{"formula": "pristine Pt(111)", "case": "one impact of a neutral 14.3 eV Xe atom, incident angle 45° (0° = normal), undeflected path 1.30 Å from one Pt and 0.93 Å from a second, both in the topmost layer, sample at 0 K", "xc": "r²SCAN molecular dynamics", "remark": "not checked against measurements; one trajectory, not a mean", "kinetic energy of the reflected Xe [eV]": 7.50, "share of its energy that the reflected Xe keeps [%]": 52.4, "exit angle of the reflected Xe (from the normal) [degrees]": 52, "scattering angle of the reflected Xe (from its incident direction) [degrees]": 85}